Calculated properties

[LC-ωPBE-D3(BJ)/SMD//B3LYP-D4] cleavage by H3PO4 in water of the Si-O bond linking Si(CH2CH2CF3)(CH3)2 and OSiH3 in a cluster model of a silylated oxide or low-k film, 3 more waters included explicitly, 1 mol dm⁻³ etchant, proceeds directly with no adduct (remark: this method missed its lab check): Gibbs energy of the reactant complex relative to the separated reactants (25 °C) = 22.7 kJ/mol, Gibbs energy of the transition state relative to the separated reactants (Si-O forms, Si-O breaks and 3 H transfers, 25 °C) = 104.4 kJ/mol, Gibbs energy of the product complex relative to the separated reactants (25 °C) = 17.7 kJ/mol
[ωB97X-D3(BJ)] transition state for conversion of Mo(OH)Cl4 and H2O into Mo(OH)2Cl3 and HCl by homogeneous vapor-phase protonolysis, S = 1/2 pathway: Mo-Cl distance (breaking bond) = 2.77 Å, Mo-Cl Mayer bond order (breaking bond) = 0.45, H-O distance (breaking bond) = 1.40 Å, H-O Mayer bond order (breaking bond) = 0.25, Mo-O distance (forming bond) = 1.98 Å, Mo-O Mayer bond order (forming bond) = 0.82
[DFT-PBEsol] amorphous InGaZnO4 surface model (OH coverage = 6.9 nm⁻²), band of the symmetric C-H stretch of CH3 bonded to Al (2 modes per cell) at the reacting site after the step O-H* + AlMe3 → O-AlMe2* + CH4, computational cell 1.2 nm² in area (remark: not checked against measurements; one small patch, and a learned potential made the glass; the product may have lower forms; rough, from few k-points): infrared intensity (per cell, summed over both in-plane directions) = 66 km/mol
[HSE06 ΔSCF on r2SCAN geometries] amorphous oxide with a metal composition of In:Ga:Zn = 2:1:3, In atom (neighbours O at 2.09, 2.12, 2.17 and 2.19 Å; H at 1.80 Å; nearest metal In at 3.29 Å; 1.8 Å from the defect) at an O vacancy holding one H (charge -1; as H on metal; the missing O was bonded to 3 In and 1 Zn; nearest metals In at 2.0 Å, Zn at 2.4 Å, In at 2.4 Å, In at 2.5 Å and Zn at 2.9 Å) (remark: not checked against measurements; a learned potential made the glass; metals trap two of the electrons, and in HSE06 such forms are almost never as stable as charge +1; includes a lasting rearrangement of the glass; without the cell's charged background, about 0.2 eV higher per unit of positive charge): core-level In 3d binding-energy shift (relative to its element's mean in the defect-free film) = 0.40 eV